* H2Pb2Se2BrCl (Cm): SCAN calculated VBM–CBM gap 1.99 eV
* LaSc2NO2 (P-3m1): HISS calculated VBM–CBM gap 0.00 eV
* Ba3Y (P-6m2): LDA calculated VBM–CBM gap 0.00 eV
* CdSrICl3 (R3m): DD-r2SCANH calculated VBM–CBM gap 4.23 eV
* Nb2Ti2CN2 (Imm2): HSE03 calculated VBM–CBM gap 0.00 eV
* hafnium trisulfide (P2_1/m): r2SCAN+D3(BJ) calculated VBM–CBM gap 1.44 eV [measured: optical gap 1.95 eV (ZrSe3 type, diffuse reflectance spectroscopy)]
* ZrSe2Br2 (C2/m), biaxially strained by -3.6% in the (001) plane: LDA calculated VBM–CBM gap 1.16 eV
* Cd2MgBeS2Se2 (Pm): PBEsol calculated VBM–CBM gap 1.71 eV
* Zn3AsClI2 (Pm): HSE06 calculated VBM–CBM gap 2.09 eV
* CaCu2Al3 (P6/mmm): HISS calculated VBM–CBM gap 0.00 eV
* Rb2PdHg2Cl8 (C2/m), strained +2.25% in shear between [010] and [001]: HSE12 calculated VBM–CBM gap 3.89 eV
* ordered Cs0.2K0.8H (C2/m), biaxially strained by -1.5% in the (001) plane: PBEsol calculated VBM–CBM gap 2.67 eV
* NbNi2Cu (P4/mmm): HSE06 calculated VBM–CBM gap 0.00 eV
* CsSbSe2 (R3m): SCAN calculated VBM–CBM gap 0.63 eV
* VIr3 (Pm-3m), under uniaxial strain of -1.5% in the [001] direction: rSCAN calculated VBM–CBM gap 0.00 eV
* infinite-layer CaCuO2: HSEsol calculated VBM–CBM gap 0.00 eV [measured: band gap 1.5 eV]
* Mo2Sn3Sb (Fmm2): PBEsol calculated VBM–CBM gap 0.00 eV
* tetragonal BaTiO3 (P4mm), -2.4% biaxial strain in the (110) plane, other dimensions held: HISS+SOC calculated VBM–CBM gap 4.06 eV [measured: unstrained BaTiO3 (tetragonal, P4mm): band gap 3.3 eV]
* ZrMoS2SeTe (P1): HSE03 calculated VBM–CBM gap 0.00 eV
* CN (Pnnm): HISS calculated VBM–CBM gap 6.39 eV
* TiTa2AlC2 (P6_3/mmc): HISS calculated VBM–CBM gap 0.00 eV
* CsY2TlSe4 (P-6m2), under uniaxial strain of +1% in the [0001] direction: TPSS calculated VBM–CBM gap 1.72 eV
* KLi4NBr2 (R-3m): PBEsol calculated VBM–CBM gap 1.15 eV
* Co3AgC (Pm-3m): HSEsol calculated VBM–CBM gap 0.00 eV